Calculated properties

| crystal | case | functional | remark | lower limit of log10 of the uptake-rate ratio Ru(0001)/SiO<sub>2</sub> at 150 °C | upper limit of the log10 uptake-rate ratio Ru(0001)/SiO<sub>2</sub> at 150 °C |
|---|---|---|---|---|---|
| clean Ru(0001) compared with amorphous SiO<sub>2</sub> with an OH density of 4.1 nm⁻² | initial uptake of (2,4-dimethylpentadienyl)(ethylcyclopentadienyl)ruthenium after the inhibitor 3-hexyne (100 Pa; a layer with a one-molecule gap in each cell wherever it stays), under 10 Pa of precursor | transition-state theory on rev-vdW-DF2//r2SCAN+rVV10 (no better than guessing on published processes) | this method missed its lab check on sticking probabilities; first steps on ideal surfaces, not a film's selectivity; one patch of a glass that a learned potential made; the limits are for a further step that takes 1 s or no time; the slab has a lower form; this approach missed its lab check on selectivity; uptake on Ru(0001) is rough; uptake on SiO2 is rough | -14.4 | -5.0 |